Formula & Symmetry & System & Method & Remark & m$_{e}$* [mₑ] \\
\hline
triclinic CdMg$_{2}$As$_{2}$O$_{8}$ & P-1, No. 2 & keeping the Mg$_{2}$CuAs$_{2}$O$_{8}$ lattice & AM05 & doubtful & 0.38 \\
monoclinic O$_{2}$ClF & Cc, No. 9 & - & r²SCAN+D3(BJ) & doubtful & 3.59 \\
cubic SrSiO$_{3}$ & Pm-3m, No. 221 & (001) biaxial strain, ε = -0.5% & DFT-r2SCAN & - & 0.34 \\
rhombohedral NiO & R-3m, No. 166 & - & DFT-r2SCAN & - & 1.06 \\
Sn4Se3Te & - & sheet, +2.25% biaxial strain in its plane & DFT-PBEsol & - & 0.13 \\
monoclinic Tl$_{2}$LaAcTe$_{3}$Se & C2/m, No. 12 & (001) biaxial strain, ε = -0.5% & DFT-HSE06 & - & 0.64 \\
trigonal Sr$_{3}$Al$_{3}$Ge$_{2}$NbO$_{14}$ & P321, No. 150 & - & DFT-r2SCAN & doubtful & 2.11 \\
C9H7N3OSe & P-1 & - & DFT (LDA) & doubtful & 6.04 \\
orthorhombic ordered GeS$_{0.75}$Te$_{0.25}$ & Amm2, No. 38 & - & DFT-r2SCAN & doubtful: the gap is so narrow that the bands may be inverted & 0.19 \\
WSe2 & P-6m2 & - & GFN1-xTB (tight binding) & doubtful: it relaxed to a cell whose proportions differ from the given one's by over 8% & 0.61 \\
trigonal MoW$_{2}$S$_{5}$Te & P3m1, No. 156 & - & r²SCAN+D3(BJ) & - & 0.41 \\
monoclinic Y$_{2}$C$_{3}$N$_{6}$ & C2/m, No. 12 & (001) biaxial strain, ε = -2.4% & SCAN & - & 0.79 \\
trigonal GeC & P3m1, No. 156 & pressure: 2 GPa & DFT-HSE06 & - & 0.45 \\
tetragonal Na$_{4}$SO$_{5}$ & I4, No. 79 & - & DFT (LDA) & - & 0.50 \\
C16H14IN3Te2 & P1 & - & r²SCAN+rVV10 & doubtful: the cell isn't fully relaxed & 3.23 \\
MgLa2GeO6 & R-3 & - & DFT-HSE06 & - & 1.37 \\
orthorhombic CrSrO$_{4}$ & Pnma, No. 62 & - & SG4 & - & 3.72 \\
monoclinic SnHgNa$_{2}$SSe$_{3}$ & Cm, No. 8 & - & rev-vdW-DF2 & - & 0.13 \\
triclinic Cd$_{2}$PbSnBr$_{4}$I$_{4}$ & P-1, No. 2 & under biaxial strain of +2.25% in the (100) plane, other dimensions fixed & DFT-HSE06 & - & 0.38 \\
monoclinic C$_{5}$Cl$_{2}$BrI$_{2}$N & P2$_{1}$/c, No. 14 & - & r²SCAN+D3(BJ) & doubtful & 1.03 \\
hexagonal BaHSeBr & P6$_{3}$mc, No. 186 & - & DFT-PBEsol & - & 0.73 \\
rhombohedral CuAg$_{4}$Cl$_{5}$ & R3m, No. 160 & (0001) biaxial strain, ε = +1.6% & DFT-PBEsol & doubtful: the gap is so narrow that the bands may be inverted & 0.22 \\
rhombohedral C$_{4}$Cl$_{3}$CoO$_{4}$Si & R3, No. 146 & pressure: 3 GPa & HSE06+D3 & - & 3.82 \\
Cd4GeSiO8 & P2/m & +1.6% biaxial strain in the (010) plane & rev-vdW-DF2 & - & 0.14 \\